Calculated properties

Calculations on CrN₂W₂Zr [P4mm] with DFT-r2SCAN yield a lattice constant a of 3.071 Å, a lattice constant c of 7.634 Å, a density of 12.43 g/cm³, a mean distance to the nearest neighbour of 2.131 Å and a mean distance from Zr to its 5 nearest neighbours of 2.225 Å. With DFT-r2SCAN, we obtain for Ga_Sn in GeSi₄Sn [P3̄m1] (1 of 6 replaced) a lattice constant a of 3.965 Å, a lattice constant c of 19.75 Å, a mean distance from the doped site to its 4 nearest neighbours of 2.406 Å and a change in volume per atom of -1.454 %. Calculations on In substituting for Pt (site 2 of 2) in SnPt4S10 [P-1] (1 in 8) with r2SCAN+rVV10 yield a lattice constant a of 3.599 Å, a lattice constant b of 8.174 Å, a lattice constant c of 10.91 Å, a mean distance from the doped site to its 6 nearest neighbours of 2.580 Å and a change in volume per atom of -0.504 %. Calculations on NbVW [Imma] with DFT-r2SCAN yield a lattice constant a of 5.126 Å, a lattice constant b of 5.212 Å and a lattice constant c of 7.297 Å. With DFT-r2SCAN, we obtain for Nb4Mo3Ru7 [P2/m] a lattice constant a of 6.851 Å, a lattice constant b of 2.990 Å and a lattice constant c of 10.76 Å. With DFT-r2SCAN, we obtain for Al₄As₅In₄P₃ [Cm] a lattice constant a of 13.60 Å, a lattice constant b of 4.100 Å and a lattice constant c of 14.27 Å. With DFT-r2SCAN, we obtain for Al substituting for B in HfV2B6 [P-31m] (1 in 18) a lattice constant a of 5.373 Å, a lattice constant c of 3.227 Å, a mean distance from the doped site to its 3 nearest neighbours of 1.981 Å and a change in volume per atom of 4.694 %. With DFT-r2SCAN, we obtain for Bi_Si (site 4 of 4) in C₅Ge₂Si₇ [I4̄m2] (14.3% Bi substitution) a lattice constant a of 3.173 Å, a lattice constant c of 39.47 Å, a mean distance from the doped site to its 4 nearest neighbours of 2.726 Å and a change in volume per atom of 11.63 %. With DFT-r2SCAN, we obtain for ordered Pt₃Ge₁.₅Si₀.₅ [C2/m] a lattice constant a of 12.31 Å, a lattice constant b of 3.361 Å and a lattice constant c of 7.656 Å. Calculations on Cu_Au in δ-AuSn (1 of 16 replaced) with DFT-r2SCAN yield a lattice constant a of 4.349 Å, a lattice constant c of 5.550 Å, a mean distance from the doped site to its 8 nearest neighbours of 2.763 Å and a change in volume per atom of -1.175 %. Calculations on Co_Ni (5-fold site) in Ge₄IrLa₂Ni₃ [P4̄m2] (1 of 12 replaced) with DFT-PBEsol yield a lattice constant a of 4.145 Å, a lattice constant c of 9.882 Å, a mean distance from the doped site to its 5 nearest neighbours of 2.379 Å and a change in volume per atom of -0.089 %. Calculations on Zn_Li (site 1 of 2) in BeLi₂SiTe₄ [I4̄] (1 of 8 replaced) with DFT-r2SCAN yield a lattice constant a of 6.229 Å, a lattice constant c of 11.30 Å, a mean distance from the doped site to its 4 nearest neighbours of 2.694 Å and a change in volume per atom of -0.492 %.